Simulation summary

| compound | system | method | remark | mean energy of the lowest majority-spin Ce f level in the conduction band (above the valence band edge) [eV] | bottom of the lowest majority-spin Ce f level in the conduction band (above the valence band edge) [eV] | top of the lowest majority-spin Ce f level in the conduction band (above the valence band edge) [eV] | filling of the lowest majority-spin Ce f level in the conduction band [%] | share on Ce of the lowest majority-spin Ce f level in the conduction band [%] |
|---|---|---|---|---|---|---|---|---|
| Ce_Zn-doped Zn2SnO4 (P4122) at 6.25% site fraction, 1.5×10²¹ Ce/cm³ | periodic array of neutral dopants, site beside 4 O, at the undoped r2SCAN lattice, site symmetry 2, no spin-orbit coupling | TASK on r²SCAN geometries | not checked against measurements | 3.74 | 3.73 | 3.78 | 100 | 96 |